r2SCAN run on hydrogen interstitial (H_i) in amorphous In-Sn oxide with In:Sn = 5:1, total charge -1, r(H–In)₁ = 1.81 Å, r(H–In)₂ = 1.94 Å, r(H···O) = 2.60 Å to the nearest O (remark: a learned potential made the glass; this method's wavenumbers just missed their lab check) finished: ω_max of H (harmonic) = 1615 cm⁻¹, Bader charge of the hydrogen atom = -0.40 e
r2SCAN-D4/SMD//B3LYP-D4 run on aqueous-phase scission of the Si-C linkage by NH₂O⁻ in the Si(OSiH₃)₂(OH)-CH₃ cluster representing an organosilicate low-κ dielectric, 3 additional explicit H₂O, etchant at 1 mol L⁻¹, associative reaction path (remark: this method missed its lab check) finished: ΔG of the reactant complex vs. separated reactants (25 °C) = -19.1 kJ mol⁻¹, Gibbs energy of the first transition state relative to the separated reactants (2 Si-O bonds form and H transfer, 25 °C) = 106.3 kJ/mol, Gibbs free energy of the intermediate (adduct) relative to the separated reactants at 25 °C = 65.6 kJ mol⁻¹, ΔG_TS2 relative to the free reactants (Si-C breaking with H transfer, T = 25 °C) = 118.2 kJ mol⁻¹, ΔG of the product complex vs. separated reactants (25 °C) = -94.5 kJ mol⁻¹
RPBE//r2SCAN+rVV10 run on Br adsorbed on clean Mo(100), coverage 1.3 nm⁻², reaction 1/2 Br2(g) → Br(surface), cell area 0.79 nm² (remark: r2SCAN+rVV10 missed its lab check; a rebuilt layer, which a real surface needn't reach; r2SCAN+rVV10's magnetism here may be an artefact) finished: mean reaction energy between zero coverage and this coverage = -2.52 eV
DD-RSH-CAM run on triclinic Ge₄SeS₃ (space group P1̄, no. 2), C dopant on a Ge site (C_Ge), ordered alloy, Wyckoff 2i, site coordination 2 S + 1 Se, d_avg = 2.47 Å finished: zero-phonon line for electron capture in charge state +1 = 0.80 eV
r2SCAN run on c-BN, zinc incorporated on the boron sublattice, total magnetic moment 1 μB for q = 0 and 0 μB for q = -1 (remark: from an extrapolated curve; such barriers missed their lab check, and real ones can be far lower) finished: ΔE_b for hole capture, q = -1 (classical, from potential energy curves along the configuration coordinate) = 0.16 eV
r2SCAN+rVV10 run on one lead atom on an unsupported 1T-SnS₂ monolayer with two sulfur vacancies, one on each side, at the closest possible distance, as adsorbed (remark: this method missed its lab check) finished: distance from the sheet's mid-plane = 2.49 Å
PBEsol on r2SCAN geometries run on Sb atom occupying an Zr site in amorphous Zr₄₁Si₁₁N₄₈, avg. over sites (remark: not checked against measurements; a learned potential made the glass; some hops don't start from their lowest state; other atoms move most in some hops; sites were chosen for an easy hop of the host's atom) finished: hopping barrier to a neighbouring vacant Zr site = 0.73 eV
LAK on r2SCAN geometries run on a-InGaZnO (In:Ga:Zn = 10:1:1), O atom (bonded to 4 In at 2.11 to 2.53 Å), melt-quench model no. 7, without defects (remark: such values missed their lab check; a learned potential made the glass) finished: ¹⁷O quadrupolar coupling constant C_Q = -0.89 MHz
rev-vdW-DF2 with HSE06 band edges run on YAG (Y₃Al₅O₁₂), Cr dopant on an Y site (Cr_Y), using elemental reference phases for the atomic chemical potentials (remark: not checked against measurements) finished: defect formation energy at mid-gap = 6.09 eV, ground-state defect charge for E_F − E_V = E_g/2 = 0.00 e
r2SCAN+rVV10 run on low-cristobalite SiO₂(101) (single-silanol coverage: 4.9 nm⁻²), band of the O-H stretch of weakly hydrogen-bonded OH bonded to Si (the higher in wavenumber of 2 such; one mode per cell) at the reacting site after the step O-SiMe3* + ZnEt2 → O-ZnEt* + SiMe3Et (earlier: SiMe3(NMe2) binds at O-H and loses NMe2 as HNMe2), simulation cell of 1.6 nm² (remark: such values missed their lab check in r2SCAN+rVV10; the product may have lower forms) finished: harmonic normal-mode frequency = 3744 cm⁻¹, harmonic frequency with H replaced by D = 2727 cm⁻¹
r2SCAN+rVV10 run on layered hexagonal (held flat) GaN with Zn on 16.7% of the cation sites and Zr on 16.7% of the cation sites, clamped to the wurtzite phase's (0001) plane at -2% biaxial strain, one quasi-random Ga32Zn8Zr8N48 cell finished: effective coordination number around N = 3.1, mean bond distance of N to its bonded neighbours = 1.872 Å
HSE06 run on alpha-Al₂O₃ (space group R3̄c, no. 167), Mo dopant on an Al site (Mo_Al), charge +2, spin 1/2, about C1 symmetry, nucleus: Al with 6 O at 1.85 to 1.98 Å, 3.57 Å from the atom with the most spin finished: quadrupole coupling constant C_Q(²⁷Al) = -1.73 MHz, EFG asymmetry (V_xx − V_yy)/V_zz = 0.52, spin-up minus spin-down electron count in the atom's Voronoi cell = 0.003 electrons, atomic s spin population ρ_s (PAW sphere) = 0.001 electrons, PAW-sphere p spin population of the atom = 0.001 electrons, d-orbital spin population in the atom's PAW sphere = 0.001 electrons
r2SCAN+rVV10 run on polar Pca2₁ phase of HfO₂ with 3.12 cat.% Y and 3.12 cat.% V, zero stress, single Hf₃₀YVO₆₄ SQS, homogeneous polarization switching via the tetragonal phase (remark: the tetragonal structure is distorted) finished: V_TS per cation = 33.47 Å^3, theoretical band gap (at the transition state) = 2.47 eV
r2SCAN run on cubic Rh (space group Fm3̄m, no. 225), decohesion at a (111) layer of indium atoms substituting for rhodium, 1 In per 4 primitive in-plane unit cells (planar density 4.0 × 10¹⁴ cm⁻²), electrically neutral cell, fracture plane between layers initially 2.19 Å apart (remark: not checked against measurements; r2SCAN probably overstates the clean faces' magnetism) finished: change in rigid work of separation per In atom relative to the pure crystal = -0.81 eV, maximum traction under rigid separation = 30.6 GPa, relative shift of the maximum traction from the pure-crystal value = -11.5 %
HSE06 ΔSCF on r2SCAN geometries run on amorphous InZnO_x (In/Zn = 5/1), O atom (neighbours In at 2.13 Å (which has 5 O), In at 2.21 Å (5 O), In at 2.22 Å (6 O), In at 2.23 Å (6 O)), melt-quench model no. 7, without defects (remark: not checked against measurements; a learned potential made the glass) finished: E_B(O 1s) − ⟨E_B(O 1s, defect-free film)⟩ = -0.05 eV
r2SCAN run on N on O's site with added H near the interface of amorphous SiO2 on amorphous InGaZnO4, 6.5 Å into the amorphous InGaZnO4 from interface 1 (remark: one site in one model; a metastable level in HSE06; the glass itself may hold the carrier; the passivant doesn't stay bonded at the defect; includes a wider rearrangement of the stack; an unsure charge correction; the same calculation in HSE06 missed its lab check) finished: Fermi level above the amorphous InGaZnO₄ VBM at which charge states +4 and +3 have equal formation energy = 0.77 eV, Fermi level above the amorphous InGaZnO₄ VBM at which charge states +3 and +2 have equal formation energy = 1.44 eV, Fermi level above the amorphous InGaZnO₄ VBM at which charge states +2 and +1 have equal formation energy = 1.13 eV